{"formula": "OOH adsorbate on W(110)", "xc": "rev-vdW-DF2", "remark": "some starts fell apart, so it may be short-lived", "shortest bond from adsorbate O to surface W [Å]": 1.92, "O-O bond length within the adsorbate [Å]": 1.47, "O-H bond length within the adsorbate [Å]": 0.99}